Calculated properties

PBE0-D3(BJ)/SMD//B3LYP-D4 gives the aqueous cleavage of the Si-N bond of Si(NHSiH3)2F-NHSiH3 (a cluster model of silicon nitride) by F⁻ with NH4⁺ (3 further explicit waters, etchant at 1 mol/L, its parts already together, associative path) (remark: this method missed its lab check; the change with temperature is unreliable; ωB97M-V's Si-N barriers are far below those from measured etch rates) a log10 of the Eyring rate constant per bond (s⁻¹) at 80 °C and 1 M preassociated etchant of 4.1.
scalar-relativistic Hartree-Fock predicts that an isolated pair of neutral Cs and Hf atoms (lowest electronic state found, relative to the separate atoms) (remark: not checked against measurements) has an E_int at R = 0.9 Å of 491.7 eV, an E_int at R = 1 Å of 321.4 eV and an E_int at R = 1.1 Å of 215.0 eV.
DD-RSH-CAM predicts that Cu_i in wurtzite beryllia (remark: this charge state isn't settled) has a nearest-neighbor Cu-O distance (charge state -3) of 1.79 Å, a nearest-neighbor Cu-O distance (charge state -4) of 1.91 Å and a nearest-neighbor Cu-Be distance (charge state -5) of 1.92 Å.
r2SCAN+rVV10 gives SiHMe3 adsorbed on bare TiN(100) (molecularly adsorbed at 0.86 per nm²) an E_def,surf of 0.02 eV, an adsorbate strain energy (distortion/interaction analysis) of 0.06 eV, an interaction energy of the deformed adsorbate and surface of -0.81 eV and a ΔEc,nl on adsorption (nonlocal dispersion term) of -0.39 eV.
HSE06 (partly with r2SCAN force constants) + T-matrix and Boltzmann transport gives In_B in zinc-blende boron monophosphide in F-43m (neutral, defect concentration 1 × 10²⁰ cm⁻³) (remark: the same calculation in r2SCAN missed its lab check; from a small supercell, whose images affect the defect strongly) an average phonon-defect scattering rate at 1.5 THz due to the mass difference only of 0.46 ns⁻¹, an average phonon-defect scattering rate at 2 THz due to the mass difference only of 1.7 ns⁻¹, an average phonon-defect scattering rate at 3 THz due to the mass difference only of 17 ns⁻¹, an average phonon-defect scattering rate at 4 THz due to the mass difference only of 210 ns⁻¹, an average phonon-defect scattering rate at 6 THz due to the mass difference only of 140 ns⁻¹ and an average phonon-defect scattering rate at 8 THz due to the mass difference only of 77 ns⁻¹.
rev-vdW-DF2 gives the reaction NH* → H* + N* on Si/Ti-terminated C54-TiSi2(131) (axes a < b < c) a nitrogen-hydrogen distance in the activated complex (bond being broken) of 1.40 Å, an absolute value of the transition-state imaginary frequency, frozen slab of 1383 cm-1, a q_ads(TS), net Bader charge of -1.67 e and a ΔZPE‡ (forward) of -0.15 eV.
DFT (r2SCAN) predicts that beryllium on a tungsten site at a coherent twin boundary (CTB) on (112) in wolfram in Im-3m has a Q_Bader(Be), site nearest the fault plane of 1.12 e, a shortest interatomic distance from Be at the site adjacent to the fault plane (closest site) of 2.721 Å, a Q_Bader(Be), far from the fault of 1.04 e, a dNN(Be) far from the fault of 2.735 Å and a relaxation volume Ω_rel in the bulk-like region distant from the fault of -4.6 Å³.
harmonic transition-state theory on optB88-vdW//rev-vdW-DF2 predicts that the reaction HCOOH* + O* → HCOO* + OH* on Mo(110) precovered with 10.7 O per nm² (1.12 nm² cell) (remark: the same calculation in rev-vdW-DF2 missed its lab check on clean surfaces' barriers; the layer rearranges into a lower form than its reference; the layer has a lower arrangement that the search missed) has a log10 of the site-normalized forward rate constant in s⁻¹ at unit coverages, 200 °C of 11.5, a log10 of the site-normalized forward rate constant in s⁻¹ at unit coverages, 300 °C of 11.8 and a log10 of the site-normalized forward rate constant in s⁻¹ at unit coverages, 400 °C of 12.0.
r2SCAN ΔSCF on r2SCAN+rVV10 geometries predicts that a surface O atom (bonded to Si, and to Al of the adsorbate; 0.3 Å below the adsorbate-free surface's top heavy atom) beside the adsorbed product of the step O-AlMe2* + H → O-AlMe* + CH4 (earlier: AlMe3 monomer binds at O-H and loses Me as CH4) on α-cristobalite SiO2(101) with 4.9 single silanols per nm² (coverage 0.61 per nm²) (remark: its lab check passed, but had no case like this; the product may have lower forms) has a binding energy Eb of the oxygen 1s level with respect to the vacuum level of the surface without adsorbates (calibrated to one measured line) of 536.61 eV, an O 1s binding energy shift relative to the substrate peak of -1.36 eV, an O 1s XPS shift due to initial-state effects, measured from the substrate's own peak of -1.05 eV and a final-state component of the O 1s CLS (referenced to the substrate line) of -0.31 eV.
LAK on r2SCAN geometries predicts that a Zn atom (bonded to 4 O; 4.00 Å from the defect) at an O vacancy holding two H (charge 0; as two H on metals; the missing O was bonded to 2 In and 2 Zn; nearest metals Zn at 1.8 Å, In at 2.2 Å, In at 2.4 Å, Zn at 3.0 Å and Ga at 3.4 Å) in a-InGaZnO (In:Ga:Zn = 1:1:2) (remark: such values missed their lab check; a learned potential made the glass) has a ⁶⁷Zn quadrupole coupling constant (C_Q) of -7.0 MHz.
r2SCAN + T-matrix and Boltzmann transport gives Hf on Si's site in zinc-blende GeSi in F-43m (ordered model, neutral, 1e20 defects/cm³) (remark: this method missed its lab check; the real, disordered material conducts heat much less well) a κL at 200 K of 41.1 W/m·K, a κL at 400 K of 25.5 W/m·K and a κL at 600 K of 19.8 W/m·K.
optB88-vdW//rev-vdW-DF2 predicts that SiH3OC(CF3)(CHC(CF3)(O)) adsorbed on Ir(211) (remark: the same calculation in rev-vdW-DF2 missed its lab check on binding energies; some starts fell apart, so it may be short-lived) has an adsorption free energy in the harmonic approximation at 200 °C and 10 Pa of -1.21 eV, an adsorption free energy in the harmonic approximation at 300 °C and 10 Pa of -0.89 eV and an adsorption free energy in the harmonic approximation at 400 °C and 10 Pa of -0.58 eV.
RPBE at r2SCAN's lattice predicts that Si_i in beta-trisilicon tetranitride (charge state +2, C1 symmetry) has an average distance between the defect Si atom and 2 neighboring N atoms of 2.166 Å.
B2GP-PLYP-D3(BJ)//ωB97X-D3(BJ) predicts that the gas-phase dissociative electron attachment e⁻ + AlH3(NCMe) → AlH2(NCMe) + H⁻ (NCMe: acetonitrile) (remark: not checked against measurements) has a thermochemical threshold Eth(0 K) of 2.86 eV.
DFT-LDA gives wurtzite GaN co-doped with Zn (4.17% of cation sites) and Ge (4.17% of cation sites) (cell and ions relaxed to zero stress, single Ga44Zn2Ge2N48 SQS cell) (remark: not checked against measurements) an open-circuit longitudinal sound velocity along the c axis of 8.10 km/s.
DFT (PBEsol) predicts that polar orthorhombic (Pca21) Hf0.5Zr0.5O2 with La on 3.12% of the cation sites and Ta on 3.12% of the cation sites (fully relaxed, one Hf15Zr15LaTaO64 SQS, uniform switching through the tetragonal P4_2/nmc structure) (remark: the same calculation in r2SCAN+rVV10 missed its lab check; real films switch at far lower fields) has a homogeneous-switching coercive field from the path's steepest slope, forward of 13.7 MV/cm and an intrinsic coercive field for backward switching, from the steepest slope of the energy path of 12.8 MV/cm.